First-principles data

Q: What does r²SCAN give for Ca3Hf5N8 [R-3m]?
A: The bulk modulus B0 is 209 GPa.

Task: estimate the phonons at Γ and the response to a field (r2SCAN+rVV10) result for AcCoC2 [P4_1] (temperature: 600, bands: hse06, carriers: electrons, doping: 19).
Answer: static relative permittivity supplied to AMSET 37.3 and effective POP energy 25 meV